r²SCAN+rVV10+SOC gives a Bi dopant on a Sb site (next to 2 Nb and 8 Ti) in Cr1 Nb2 Sb5 Ti8 (C2) (substituted fraction x = 1/10) an electronic density of states near the Fermi level (within about 0.4 eV) of 0.800 states/eV per atom.
HSE06 predicts that the neutral Pt self-interstitial in Ba2 Pt3 (C2/c) (30-atom supercell) has an electronic density of states near the Fermi level (within about 0.4 eV) of 0.239 states/eV per atom.
r²SCAN+D3(BJ) gives Sb substituting for Te in Ti3S5Te (P3m1) (1 in 4) an electronic density of states near the Fermi level (within about 0.4 eV) of 0.347 states/eV per atom.
LDA predicts that C1 Sc1 Sn1 Zr1 (P-6m2) has an electronic density of states near the Fermi level (within about 0.4 eV) of 0.363 states/eV per atom.
GGA-PBEsol predicts that rocksalt hafnium(III) nitride (Fm-3m) has an electronic density of states near the Fermi level (within about 0.4 eV) of 0.280 states/eV per atom.
sX-LDA predicts that a Pt dopant on an Ir site in Al3 Ir1 (P6₃/mmc) (25% Pt-doped) has an electronic density of states near the Fermi level (within about 0.4 eV) of 0.182 states/eV per atom.
r²SCAN predicts that a neutral Si vacancy in C4 Si2 Ta1 Ti5 (P-3m1) (48-atom supercell) has an electronic density of states near the Fermi level (within about 0.4 eV) of 0.363 states/eV per atom.
GGA-PBEsol predicts that LaPd3In2 (P63/mmc) has an electronic density of states near the Fermi level (within about 0.4 eV) of 0.545 states/eV per atom.
vdW-DF3-opt1 predicts that an In dopant on a Pd site in Mo1 Pd2 (I4/mmm) (substituted fraction x = 1/18) has an electronic density of states near the Fermi level (within about 0.4 eV) of 0.767 states/eV per atom.
LDA gives Ti5CrC2N4 (P1) an electronic density of states near the Fermi level (within about 0.4 eV) of 0.503 states/eV per atom and a max. atomic spin moment m_s of 0.000 μ_B.
GGA-PBEsol gives a neutral Ge vacancy (site 6 of 11) in ordered Sn₀.₂₅Ge₀.₆₈₇₅Si₀.₀₆₂₅ (P3m1) (48-atom supercell) an electronic density of states near the Fermi level (within about 0.4 eV) of 0.183 states/eV per atom.
r²SCAN predicts that a Pd dopant on a Co site in Ag4 Al3 Co1 (Pmm2) (substituted fraction x = 1/4) (remark: doubtful: it relaxed to a cell whose proportions differ from the given one's by over 8%) has an electronic density of states near the Fermi level (within about 0.4 eV) of 0.387 states/eV per atom.
r²SCAN predicts that a N dopant on an O site (6-fold site) in Bi4 Ca10 O3 (I4/mmm) (substituted fraction x = 1/6) (remark: doubtful) has an electronic density of states near the Fermi level (within about 0.4 eV) of 0.341 states/eV per atom.
r²SCAN predicts that Cd6 Gd1 La1 (P-6m2) has an electronic density of states near the Fermi level (within about 0.4 eV) of 0.586 states/eV per atom, a spin polarisation near the Fermi level of -4.90 %, a max. atomic spin moment m_s of 7.302 μ_B and a ΔH_mix relative to GdCd₃ (P63/mmc) and LaCd₃ (P63/mmc) of 7.897 meV/atom.
HSE03 predicts that a neutral Ba vacancy in Ba2 P2 Sc1 (C2/c) (30-atom supercell) has an electronic density of states near the Fermi level (within about 0.4 eV) of 0.525 states/eV per atom.
BEEF-vdW predicts that As3 Ga3 In1 Sb1 (R3m) has an electronic density of states near the Fermi level (within about 0.4 eV) of 0.090 states/eV per atom.